{"formula": "amorphous Al2O3 bearing 7.2 OH groups per square nanometer", "case": "Mo atom (bonded to 5 Cl, and to O of the surface) of intact adsorbed MoCl5, adsorbed at a surface density of 0.90 × 10¹⁴ per cm²", "xc": "r2SCAN ΔSCF on r2SCAN+rVV10 geometries", "remark": "not checked against measurements; one small patch, and a learned potential made the glass; the surface is metastable, as it has a lower form; about the mean of a spin-split line; less sure for a transition metal in a compound", "initial-state part of the Mo 3d5/2 shift (relative to Mo bonded to 6 C in gaseous hexacarbonylmolybdenum) [eV]": 3.52}
{"formula": "wurtzite AlN", "sg": "P63mc", "case": "Mn on Al's site, net spin 4 μB at charge 0 and 5 μB at charge -1", "xc": "r2SCAN meta-GGA", "remark": "such barriers missed their lab check, and real ones can be far lower", "classical capture barrier from the configuration-coordinate curves (electron capture at charge 0) [eV]": 1.34, "Marcus capture barrier (electron capture at charge 0) [eV]": 1.38, "Marcus capture barrier (hole capture at charge -1) [eV]": 0.56}
{"formula": "HCOOH(ads) → CHOH(ads) + O(ads) on the Ir(100) surface", "xc": "harmonic transition-state theory on rev-vdW-DF2", "remark": "this method missed its lab check on barriers", "log10 of the forward rate constant in s⁻¹ (200 °C)": 5.9, "log10 of the forward rate constant in s⁻¹ (300 °C)": 6.9, "log10 of the forward rate constant in s⁻¹ (400 °C)": 7.6, "log10 of the backward rate constant in s⁻¹ (300 °C, per site at unit coverages)": 6.0, "log10 of the reaction probability per collision from the gas (300 °C)": -2.4}
{"formula": "C-type yttrium(III) oxide", "case": "Ge–Ge complex (Ge_Y–Ge_Y), charge-state-specific ground-state geometry", "xc": "HSE06 hybrid DFT", "remark": "not checked against measurements", "change in formation energy at a hydrostatic volume change of -1.5% (charge -2, Fermi level at the valence band top) [meV]": 128, "change in formation energy at a hydrostatic volume change of +1.5% (charge -2, Fermi level at the valence band top) [meV]": -146, "change in formation energy at -2% biaxial strain in the (001) plane in the most favourable orientation (charge -2, Fermi level at the valence band top) [meV]": 15, "change in formation energy at -1% strain under uniaxial stress along [110] in the most favourable orientation (charge -2, Fermi level at the valence band top) [meV]": -39, "change in formation energy at +1% strain under uniaxial stress along [110] in the most favourable orientation (charge -2, Fermi level at the valence band top) [meV]": -112}